First-principles data

When a Re-on-Si substitution (ReSi) in low quartz (O2Si) (charge 0, spin 1/2, about C2 symmetry, nucleus: O with 1 Si at 1.62 Å and 1 Re at 1.89 Å, 1.89 Å from the atom with the most spin, mean of 2 alike) is calculated with r²SCAN on HSE06 geometries, the ¹⁷O nuclear quadrupole coupling e²Qq/h is -4.58 MHz and the spin-up minus spin-down electron count in the atom's Voronoi cell is 0.066 electrons.
When rhombohedral (R3m) InGaZnO4 in which 4% of the Zn is replaced by Sn ([Sn] = 4.9×10²⁰ cm⁻³) (non-SOC calculation, crystal with distinct Ga and Zn layers, ordered array of charge-neutral dopants, undoped lattice constants from r2SCAN) is calculated with TASK on r²SCAN geometries (remark: not checked against measurements), the ratio of free-electron concentration to dopant concentration is 2.
We ran r²SCAN+rVV10 with HSE06 band edges on Ga on Ge's site in Ge4Se3S (space group P-1) (an ordered alloy, on the 2i site with 1 S + 2 Se neighbours at a mean 2.53 Å) (remark: this method missed its lab check) and found that its maximum stable charge state is 1 e and its lowest stable defect charge state is -1 e.
When the reaction F* + H* → HF(g) (recombinative desorption) at two top atoms that face each other across a trough (Si-F and Si-H) on H-terminated Si(110) except at the reaction site (1.25 nm² surface cell) is calculated with RPBE//r²SCAN+rVV10 (remark: r2SCAN+rVV10 missed its lab check on barriers; a spin crossing wasn't calculated; no saddle was found), the activation energy is 2.89 eV and the effective energy barrier including the desorption step (largest climb from any state to any later state) is 3.03 eV.
We ran ωB97M-V//ωB97X-D3(BJ) on the gas-phase oxidative addition CoH(PF3)3 + CH4 → CoH2(CH3)(PF3)3 (remark: this method missed its lab check on transition metals' reaction enthalpies; the path may end in a higher isomer of the product) and found that its heat of reaction ΔH at 298 K is 8.9 kJ mol⁻¹, its Gibbs free energy of reaction at 100 °C and 1 bar is 68.1 kJ mol⁻¹, its Gibbs free energy of reaction at 200 °C and 1 bar is 83.7 kJ mol⁻¹, its Gibbs free energy of reaction at 300 °C and 1 bar is 99.0 kJ mol⁻¹ and its Gibbs free energy of reaction at 400 °C and 1 bar is 114.0 kJ mol⁻¹.
We ran r²SCAN on HSE06 geometries on Ir in an interstitial position (Ir_i) in beta-N4Si3 (charge +2, spin 1/2, about Ci symmetry, nucleus: Si with 4 N at 1.71 to 1.78 Å, 2.8 Å from the atom with the most spin, mean of 2 alike) (remark: the isotropic part lacks core polarization) and found that its isotropic hyperfine interaction with the ²⁹Si nucleus is -0.59 MHz and its axial component b of the ²⁹Si hyperfine tensor (A∥ = a + 2b) is -0.64 MHz.
When an O atom (bonded to 4 Zn; 3.75 Å from the defect) at an O vacancy holding one H (charge -1; as H on metal; the missing O was bonded to 4 Zn; nearest metals Zn at 1.7 Å, Zn at 1.8 Å, Zn at 2.3 Å, Zn at 3.2 Å and Zn at 3.4 Å) in In-Zn-O in the amorphous phase (In:Zn at. ratio 1:2) is calculated with DFT-r2SCAN (remark: such values missed their lab check; a learned potential made the glass; it may ionize in a larger cell; metals trap two of the electrons, and in HSE06 such forms are almost never as stable as charge +1; includes a lasting rearrangement of the glass), the ¹⁷O quadrupole coupling constant (C_Q) is 2.68 MHz and the η (EFG) is 0.80.
When N on O's site next to Y on Zr's site in ZrSiO4 (space group I41/amd) (in its lowest form at each charge) is calculated with DFT-HSE06 (remark: the pair may not be bound; the supercell may bias an open shell's anisotropy; not checked against measurements), the thermodynamic transition level ε(-1/-2) relative to the valence band maximum at a hydrostatic volumetric strain of -1.5% is 3.010 eV, the thermodynamic transition level ε(-1/-2) relative to the valence band maximum at a hydrostatic volumetric strain of +1.5% is 2.943 eV, the ε(-1/-2) − E_VBM at -2% biaxial (001) strain is 2.964 eV, the ε(-1/-2) − E_VBM at +2% biaxial (001) strain is 2.963 eV, the Fermi level above EV at which the stable charge state changes between -1 and -2, for the lowest-energy defect orientation at -1% strain under uniaxial stress along [100] is 2.996 eV and the Fermi level above EV at which the stable charge state changes between -1 and -2, for the lowest-energy defect orientation at +1% strain under uniaxial stress along [100] is 2.995 eV.
We ran HSE06 + one-dimensional multiphonon theory on a F-on-O substitution (FO) in hexagonal GeO2 (net spin moment: 1 μB for charge 0, 0 μB for charge -1, metastable defect configuration for charge 0) (remark: one charge is never the lowest (negative U); it has rearranged away from the named sites; one vibration describes it poorly; near or past the s-wave limit, so it only shows fast capture; such values missed their lab check badly, and real capture can be far faster) and found that its direct multiphonon electron capture cross-section at 450 K, charge state 0 is 5.2e-14 cm².
We ran ωB97M-V/C-PCM//B3LYP-D4 on the reaction in which H2O2 in water oxidizes the gallium–phosphorus bond of the GaP model cluster Ga(OH)2(H2O)-PH2 (2 more waters included explicitly, 1 mol dm⁻³ etchant, oxidation proceeds stepwise) (remark: this method missed its lab check; includes the metal's uptake of water; the metal may hold too few waters) and found that its Gibbs free energy of the reactant complex relative to the separated reactants at 25 °C is -11.2 kJ mol⁻¹, its G_rel of the 1st TS (Ga–O formation with 2-fold H transfer, 25 °C, separated reactants as reference) is 37.3 kJ mol⁻¹, its ΔG(INT1) at 25 °C relative to separated reactants (scissile bond intact, incoming non-water ligand coordinated to the metal) is -4.8 kJ mol⁻¹, its relative Gibbs energy of TS2 (2 H transfers, 25 °C, separated reactants = 0) is 63.3 kJ mol⁻¹, its relative free energy of the bond-intact second intermediate bearing a new non-aqua ligand on the metal (25 °C, sum of isolated reactants set to zero) is 7.0 kJ mol⁻¹ and its ΔGPC relative to isolated reactants (T = 25 °C) is -353.5 kJ mol⁻¹.
We ran HSE06 on r²SCAN geometries on an In atom (bonded to 4 O; to 5 O without the defect; 2.51 Å from the defect) at an O vacancy holding two H (charge +2; as one H on metal and a hydroxyl; the missing O was bonded to 3 In and 1 Ga; nearest metals Ga at 1.8 Å, In at 2.2 Å, In at 2.5 Å, In at 2.8 Å and In at 3.6 Å) in amorphous In-Ga-Zn oxide (In:Ga:Zn = 10:1:1) (remark: such values missed their lab check, which had only other elements; a learned potential made the glass; includes a lasting rearrangement of the glass) and found that its ¹¹⁵In quadrupolar coupling constant C_Q is 265 MHz.
We ran rev-vdW-DF2 on a parallel bilayer of GaS sliding from AbbA BccB to AbbA CaaC stacking (under a vertical pressure of 1 GPa, sites lettered from the bottom, anions in capitals) (remark: not checked against measurements; this method probably binds layers somewhat too strongly) and found that its energy barrier to lateral sliding of the layers is 21.15 meV per unit cell and its energy barrier per unit area for interlayer sliding is 1.884 meV Å⁻².
When the Nb–Y complex (NbHf–YHf) in monoclinic HfO2 (charge 0, atom: Nb with 7 O at 1.89 to 2.25 Å, part of the defect) is calculated with PBEsol ΔSCF on r²SCAN geometries (remark: such values missed their lab check, which had only other elements), the Nb 3d core-level binding energy shift relative to substitutional Nb on the Hf site in charge state +1 is -0.28 eV.
When aqueous acid attack by H3O⁺ on cluster-modeled SiGe (Ge(SiH3)3-SiH3) with hydrolytic Ge-Si bond rupture (with 3 extra water molecules treated explicitly, 1 mol L⁻¹ etchant, via a dissociative pathway) is calculated with PBE0-D3(BJ)/SMD//B3LYP-D4 (remark: this method missed its lab check; the change with temperature is unreliable; ωB97M-V's barriers for Ge and SiGe are far above those from measured etch rates), the base-10 logarithm of the per-bond Eyring rate in s⁻¹ at 80 °C and an etchant concentration of 1 mol L⁻¹ is -19.1 and the base-10 logarithm of the per-bond Eyring rate in s⁻¹ at 160 °C and an etchant concentration of 1 mol L⁻¹ is -14.7.
When the pre-reaction complex for the gas-phase abstraction reaction Ta(CH3O)5 + Cl → Ta(CH3O)4(HCHO) + HCl (in the doublet electronic state) is calculated with ωB97X-D3(BJ), the entropy relative to the separated reactants at 298 K and 1 bar is -122.2 J/(mol K), the bond length d_Ta–Cl of the additional bond between the two reacting species is 2.44 Å, the Mayer bond order of the additional Ta–Cl bond between the two reactants is 0.86, the total Hirshfeld charge of the reactant 1 fragment is 0.27 e and the fragment spin population of reactant 1 is 0.96.
When the reaction WCl5 → WCl4* + Cl* (dissociative adsorption) on Cu(110) surface, no adsorbates or surface termination groups (1.08 nm² surface cell) is calculated with transition-state theory on rev-vdW-DF2//r²SCAN+rVV10 (remark: r2SCAN+rVV10 missed its lab check on barriers), the common logarithm of the rate constant in s⁻¹ for the adsorbed reactant to cross the barrier at 100 °C is 10.5, the common logarithm of the rate constant in s⁻¹ for the adsorbed reactant to cross the barrier at 200 °C is 11.0, the common logarithm of the rate constant in s⁻¹ for the adsorbed reactant to cross the barrier at 300 °C is 11.3 and the common logarithm of the rate constant in s⁻¹ for the adsorbed reactant to cross the barrier at 400 °C is 11.5.
We ran TASK on an As vacancy near the interface of pseudomorphic In0.5Ga0.5As on InP(001) (9.6 Å into the In0.5Ga0.5As from interface 2, at a site bonded to 2 Ga + 2 In) (remark: one site in one model; not converged with the cell's size; the same calculation in HSE06 missed its lab check) and found that its effective correlation energy U_eff at charge state 0 is 0.00 eV and its effective correlation energy U_eff at charge state -1 is 0.41 eV.
When V_O + 2 H near the a-Hf0.5Zr0.5O2/a-SiO2 interface (1.2 Å into the a-Hf0.5Zr0.5O2 from interface 1) is calculated with DFT-HSE06 (remark: one site in one model; a metastable level; the passivant doesn't stay bonded at the defect; a nearby site is lower; a lower state of another sort isn't counted; its depth differs with its charge; this method missed its lab check), the (+4/+3) charge transition level above the a-Hf0.5Zr0.5O2 VBM is 4.24 eV.
When adsorbed SiH3N(CH3)2 on tetragonal MoSi2(112) (Si termination, 19.4 Mo/nm² preadsorbed) (surface cell area 1.24 nm²) is calculated with RPBE//rev-vdW-DF2 (remark: the same calculation in rev-vdW-DF2 missed its lab check on clean surfaces; the surface itself rearranges; the layer rearranges into a lower form than its reference; an adsorbed state may be short-lived; it may split as it lands), the E_ads (negative if bound) is -2.71 eV.
We ran DFT-HSE06 on a regular Si-Si bond with added NH near the interface of SiO2 on relaxed Si0.25Ge0.75(001) (0.7 Å from interface 2 on the Si0.25Ge0.75 side) (remark: one site in one model; a lower structure may be missing; not checked against measurements) and found that its NH binding energy (positive = bound) vs. the free radical, charge state 0 before and after is 4.71 eV, its binding energy relative to the gas-phase NH radical (positive when bound), Fermi energy at the VBM of Si0.25Ge0.75 is 4.71 eV, its binding energy (positive if bound) relative to a free NH radical, Fermi level at mid-gap of Si0.25Ge0.75 is 4.71 eV and its binding energy of NH (positive for bound) referenced to the free NH radical, EF at the conduction-band minimum of Si0.25Ge0.75 is 4.71 eV.
We ran DFT-HSE06 on In in an interstitial position (In_i) in zinc-blende AlAs (space group F-43m) (at the lowest point of the migration energy curve) (remark: a rival form or path lies close; not checked against measurements) and found that its algebraically smallest eigenvalue of Pij, the elastic dipole tensor, in the +3 charge state with EF at the valence-band edge (positive if the crystal expands) is 11.0 eV, its elastic dipole P_mid (intermediate eigenvalue, positive for outward expansion of the crystal), charge +3, EF = VBM is 12.5 eV and its largest elastic dipole eigenvalue at charge +3, Fermi energy at the valence-band maximum (positive if the lattice expands) is 12.6 eV.
We ran DFT-r2SCAN on the S–vacancy complex (SO–VGa) in monoclinic Ga2O3 (Ga site with 4 O neighbours at a mean 1.84 Å and O site with 3 Ga neighbours at a mean 1.87 Å, magnetic moment 1 μ_B at q = +2 and 0 μ_B at q = +1, metastable configuration at q = +1) (remark: it has rearranged away from the named sites; one charge is never the lowest (negative U); the same atoms are lower as another defect; such energies were too low in their lab check) and found that its vertical defect-to-conduction-band transition energy, initial charge +1 is 2.35 eV.
We ran HSE06 + one-dimensional multiphonon theory on C on O's site in HfZrO4 (space group Pc) (on the O site with 2 Hf + 2 Zr neighbours at a mean 2.19 Å, net spin 0 μB at charge +2 and 1 μB at charge +1, in a metastable form at charge +2) (remark: one charge is never the lowest (negative U); other routes probably dominate; depends on where the coupling is taken; such values missed their lab check badly, and real capture can be far faster) and found that its direct multiphonon electron capture cross-section at 300 K, charge state +2 is 1e-18 cm², its direct multiphonon electron capture cross-section at 150 K, charge state +2 is 1.8e-19 cm², its direct multiphonon electron capture cross-section at 450 K, charge state +2 is 5.8e-18 cm², its electron capture coefficient Cn at 300 K by direct multiphonon capture, initial charge state +2 is 9e-12 cm³/s and its activation energy of the electron capture cross-section near 300 K, charge state +2 is 0.10 eV.
When oxygen-deficient, aluminum-doped ZrO2 in the polar Pca21 structure (compensating vacancies on 1.56% of O sites, dopants on 6.25% of cation sites and filling adjacent cation layers one by one along the c axis) (zero stress, Zr30Al2O63 supercell, single domain, axis 1 ∥ long axis, axis 3 ∥ P (fluorite reference)) is calculated with DFT (LDA) (remark: not checked against measurements), the piezoelectric modulus d33 is -2.7 pm/V, the piezoelectric modulus d31 is -1.3 pm/V, the piezoelectric modulus d32 is -2.7 pm/V, the piezoelectric modulus d15 is -1.8 pm/V, the piezoelectric modulus d24 is 10.8 pm/V and the substrate-clamped piezoelectric response d33,f along c is -4.07 pm/V.
When interstitial O in amorphous Ga-Zn oxide (Ga:Zn = 5:1) (charge -1, with O bonded to Ga at 1.82 Å, Ga at 1.87 Å, Zn at 1.97 Å) is calculated with DFT-r2SCAN (remark: a learned potential made the glass), the Bader effective charge of that O is -1.29 e.
When MoF6 adsorbed on the Mo(321) surface precovered with 5.4 × 10^14 Al atoms/cm² (surface cell area 1.11 nm²) is calculated with rev-vdW-DF2, the net atoms-in-molecules (AIM) charge of the adsorbate is -2.41 e, the adsorption-induced work function change is 0.96 eV and the highest harmonic wavenumber of the adsorbate is 592 cm⁻¹.
We ran r²SCAN on HSE06 geometries on a Fe-on-Al substitution (FeAl) in w-AlN (charge -1, spin 2, about Cs symmetry, nucleus: N with 3 Al at 1.84 to 1.85 Å and 1 Fe at 2.04 Å, 2.04 Å from the atom with the most spin, mean of 2 alike) (remark: in a test radical the isotropic part was over 25% off the all-electron value) and found that its isotropic part of the nitrogen-14 hyperfine tensor is 2.76 MHz and its dipolar hyperfine coupling T of ¹⁴N (A∥ = A_iso + 2T) is 0.55 MHz.
We ran DFT-r2SCAN on an O atom (neighbours Ga at 1.79 Å (which has 4 O), In at 2.01 Å (5 O), Zn at 2.03 Å (5 O); 2.15 Å from the defect) at an O vacancy holding one H (charge +1; as H on metal; the missing O was bonded to 2 In and 2 Ga; nearest metals In at 2.1 Å, Ga at 2.2 Å, Ga at 2.4 Å, In at 2.5 Å and Zn at 2.9 Å) in amorphous indium gallium zinc oxide with an atomic ratio of In:Ga:Zn = 2:3:1 (remark: not checked against measurements; a learned potential made the glass; without the cell's charged background, about 0.2 eV higher per unit of positive charge; with the core hole its sign may differ) and found that its O 1s BE shift (initial state only) vs. mean O BE of the defect-free film is -0.39 eV and its ΔEB(O 1s, initial state) with respect to the same site in the defect-free cell is -0.35 eV.
When the reaction CH3CH2I* → CH3CHI* + H* on Rh(111) precovered with 6.0 Cl per nm² (1.01 nm² cell) is calculated with optB88-vdW//rev-vdW-DF2 (remark: the same calculation in rev-vdW-DF2 missed its lab check on clean surfaces' barriers; any barrier to entering the layer is left out), the apparent activation energy relative to the gas-phase reactant is -0.04 eV.
We ran RPBE on a Si adatom on Ag(110) (remark: not checked against measurements) and found that its adsorption energy referenced to the isolated gas-phase atom (negative if bound) is -3.553 eV.
We ran DFT-r2SCAN on a Ti atom (bonded to 5 N at 1.96 to 2.16 Å and 1 O at 2.16 Å; bonded to the added O; 2.2 Å into the electrode from the electrode's other outer plane) at O on N's site (4.3 Å into the electrode from the electrode's outer plane) in a stack of MIM structure with a monoclinic ZrO2(010) dielectric, TiN(001) electrodes and 5.5 × 10¹⁴ cm⁻² of excess O (remark: one small model of the interface) and found that its ground-state net Bader charge on the titanium atom is 1.93 e.
When an O vacancy with added H near the interface of SiO2 on the polar faces of 4H-SiC (3.1 Å into the amorphous SiO2 from interface 1, the Si face, (0001), of 4H-SiC against SiO2) is calculated with DFT-HSE06 (remark: one site in one model; the passivant doesn't stay bonded at the defect), the total spin moment in charge state +3 is 0.00 Bohr magnetons, the shortest interatomic distance from the H atom to a bonded neighbour, O, charge state +3 is 0.970 Å and the IAO charge of the H atom, charge state +3 is 0.41 e.